Calculated properties

DFT (r2SCAN) run on TiO2 (P4_2/nmc), (2 1 1) face finished: surface energy = 0.96 J m-2 [experiment: TiO2 (rutile, P42/mnm): mean surface energy = 2.2 J/m² (anhydrous surface)]
DFT (r2SCAN) run on ZrTi3Cr2Mn6 (P3m1), (10-13) face finished: surface energy = 2.12 J m-2